First-principles data

aqueous species Ta(C6H5O7)(OH)3⁻, distorted octahedral, singlet, ligand bound by 1 alcohol O and 2 carboxyl O, protonated at carboxyl O; ligand, in any protonation state: citrate
functional: B3LYP-D4/C-PCM with no outer waters
O–H bond length of the H with the most positive partial charge: 0.969 Å
ZPE: 411.1 kJ/mol
number of atoms coordinated to Ta: 6

dication [Ni(C2H3N)(H2O)5]²⁺ in water, octahedral, triplet, ligand bound by 1 N; ligand, in any protonation state: acetonitrile
functional: B3LYP-D4/C-PCM with no outer waters
O–H bond length of the H with the most positive partial charge: 0.971 Å
ZPE: 448.6 kJ/mol
number of atoms coordinated to Ni: 6

aqueous [CeCl(H2O)7]²⁺, dodecahedral, doublet
functional: B3LYP-D4/C-PCM with no outer waters
O–H bond length of the H with the most positive partial charge: 0.971 Å
ZPE: 434.4 kJ/mol
number of atoms coordinated to Ce: 8

[GaCl2(H2O)4]⁺ in aqueous solution, octahedral, S = 0
functional: B3LYP-D4/C-PCM with no outer waters
O–H bond length of the H with the most positive partial charge: 0.974 Å
ZPE: 264.3 kJ/mol
number of atoms coordinated to Ga: 6

dication [In(C6H4N3)(H2O)6]²⁺ in water, pentagonal bipyramidal, singlet, ligand bound by 1 ring N; ligand, in any protonation state: benzotriazole
functional: B3LYP-D4/C-PCM with no outer waters
O–H bond length of the H with the most positive partial charge: 0.974 Å
ZPE: 643.3 kJ/mol
number of atoms coordinated to In: 7

aqueous species Ce(C10H12N2O8)(H2O)2⁻, distorted dodecahedral, doublet, ligand bound by 2 amine N and 4 carboxyl O; ligand, in any protonation state: ethylenediaminetetraacetate
functional: B3LYP-D4/C-PCM with no outer waters
O–H bond length of the H with the most positive partial charge: 0.971 Å
ZPE: 741.8 kJ/mol
number of atoms coordinated to Ce: 8

dication [Cd(C2H3N3)(H2O)5]²⁺ in water, octahedral, singlet, ligand bound by 1 ring N, protonated at ring N; ligand, in any protonation state: 1,2,4-triazole
functional: B3LYP-D4/C-PCM with no outer waters
O–H bond length of the H with the most positive partial charge: 0.971 Å
ZPE: 474.9 kJ/mol
number of atoms coordinated to Cd: 6

[Fe(C2H6O2)(H2O)4]³⁺(aq), octahedral, sextet, ligand bound by 2 alcohol OH, protonated at coordinated alcohol O ×2; ligand, in any protonation state: ethylene glycol
functional: B3LYP-D4/C-PCM with no outer waters
O–H bond length of the H with the most positive partial charge: 0.975 Å
ZPE: 490.6 kJ/mol
number of atoms coordinated to Fe: 6

[Ca(H3SiO4)(H2O)6]⁺ in aqueous solution, pentagonal bipyramidal, singlet, ligand bound by 1 O, protonated at O ×3; ligand, in any protonation state: silicate
functional: B3LYP-D4/C-PCM with no outer waters
O–H bond length of the H with the most positive partial charge: 0.969 Å
ZPE: 499.8 kJ/mol
number of atoms coordinated to Ca: 7

[AuCl2(H2O)2]⁺ in aqueous solution, four-coordinate square planar, total spin 0
functional: B3LYP-D4/C-PCM with no outer waters
O–H bond length of the H with the most positive partial charge: 0.978 Å
ZPE: 140.3 kJ/mol
number of atoms coordinated to Au: 4

aqueous-phase [Ta(C6H6O7)(OH)3(H2O)], distorted octahedral, singlet, ligand bound by 1 alcohol O and 1 carboxyl O, protonated at carboxyl O ×2; ligand, in any protonation state: citrate
functional: B3LYP-D4/C-PCM with no outer waters
O–H bond length of the H with the most positive partial charge: 0.970 Å
ZPE: 510.4 kJ/mol
number of atoms coordinated to Ta: 6

aqueous species CrF2(OH)2(H2O)2⁻, octahedral, S = 3/2
functional: B3LYP-D4/C-PCM with no outer waters
O–H bond length of the H with the most positive partial charge: 0.971 Å
ZPE: 203.6 kJ/mol
number of atoms coordinated to Cr: 6

aqueous [WO2(C2HO4)(C2H2O4)(OH)(H2O)], distorted octahedral, singlet, ligand bound by 2 carboxyl O, protonated at carboxyl O ×3; ligand, in any protonation state: oxalate
functional: B3LYP-D4/C-PCM with no outer waters
O–H bond length of the H with the most positive partial charge: 0.978 Å
ZPE: 348.6 kJ/mol
number of atoms coordinated to W: 6

aqueous [Sn(HO2)3(OH)3]²⁻, octahedral, singlet, ligand bound by 3 O, protonated at O ×3; ligand, in any protonation state: peroxide
functional: B3LYP-D4/C-PCM with no outer waters
O–H bond length of the H with the most positive partial charge: 0.970 Å
ZPE: 233.9 kJ/mol
number of atoms coordinated to Sn: 6

Mn(OH)4²⁻ (aq), tetrahedral, sextet
functional: B3LYP-D4/C-PCM with no outer waters
O–H bond length of the H with the most positive partial charge: 0.967 Å
ZPE: 116.9 kJ/mol
symmetric Mn–L stretch frequency (harmonic): 404 cm⁻¹
number of atoms coordinated to Mn: 4

aqueous [Ge(C6H5O7)(OH)2(H2O)]⁻, octahedral, singlet, ligand bound by 1 alcohol O and 2 carboxyl O, protonated at carboxyl O; ligand, in any protonation state: citrate
functional: B3LYP-D4/C-PCM with no outer waters
O–H bond length of the H with the most positive partial charge: 0.973 Å
ZPE: 451.6 kJ/mol
number of atoms coordinated to Ge: 6

C3H3O4⁻ in aqueous solution, singlet, closed by a hydrogen bond from an acidic OH to another of its oxygens, protonated at carboxyl O; ligand, in any protonation state: malonate
functional: B3LYP-D4/C-PCM with no outer waters
O–H bond length of the H with the most positive partial charge: 1.051 Å
ZPE: 165.1 kJ/mol

[Ga(C5H7O2)(OH)(H2O)3]⁺ in aqueous solution, octahedral, singlet, ligand bound by 2 carbonyl O; ligand, in any protonation state: acetylacetonate
functional: B3LYP-D4/C-PCM with no outer waters
O–H bond length of the H with the most positive partial charge: 0.972 Å
ZPE: 524.5 kJ/mol
number of atoms coordinated to Ga: 6

aqueous-phase [FeCl2(OH)(H2O)2], distorted trigonal bipyramidal, sextet
functional: B3LYP-D4/C-PCM with no outer waters
O–H bond length of the H with the most positive partial charge: 0.973 Å
ZPE: 166.8 kJ/mol
number of atoms coordinated to Fe: 5

aqueous-phase [VCl2(H2O)4], octahedral, S = 3/2
functional: B3LYP-D4/C-PCM with no outer waters
O–H bond length of the H with the most positive partial charge: 0.971 Å
ZPE: 261.3 kJ/mol
number of atoms coordinated to V: 6

dication [CrF(H2O)5]²⁺ in water, octahedral, S = 3/2
functional: B3LYP-D4/C-PCM with no outer waters
O–H bond length of the H with the most positive partial charge: 0.974 Å
ZPE: 336.7 kJ/mol
number of atoms coordinated to Cr: 6